Task: estimate the r2SCAN meta-GGA result for CaMgIn (I4/mmm).
Answer: nearest neighbours (Mg–In) 2.99 Å and nearest neighbours (Ca–In) 3.36 Å

Task: estimate the r²SCAN+rVV10 result for KAgSiAs2 (Cmme).
Answer: nearest neighbours (Si–As) 2.37 Å, nearest neighbours (Ag–As) 2.49 Å and nearest neighbours (K–As) 3.46 Å

Q: What does r²SCAN+rVV10 give for Ba2AlCrTe5 (Cmc21)?
A: The nearest neighbours (Al–Te) is 2.55 Å, the nearest neighbours (Cr–Te) is 2.76 Å and the nearest neighbours (Ba–Te) is 3.41 Å.

Task: estimate the r2SCAN meta-GGA result for Rh2Ir2Pt (P-3m1).
Answer: nearest neighbours (Rh–Ir) 2.68 Å and nearest neighbours (Pt–Pt) 2.72 Å